Simulation summary

HSE06 run on an In vacancy near the interface of Al2O3 on cation-terminated In0.5Ga0.5As(001), 9.3 Å into the In0.5Ga0.5As from interface 2, the lower cation-terminated (001) face of In0.5Ga0.5As against Al2O3, at a site bonded to 4 As (remark: one site in one model; one charge is only metastable; the defect moves or rebonds away from this site; this method missed its lab check; includes rebonding) finished: defect transition level above the valence band of In0.5Ga0.5As for charge +2 → +1, without lattice relaxation after the transition = 0.65 eV, relaxation energy after the vertical transition from charge +2 to +1 = 0.84 eV, ΔQ (+2/+1) = 33.4 amu^½ Å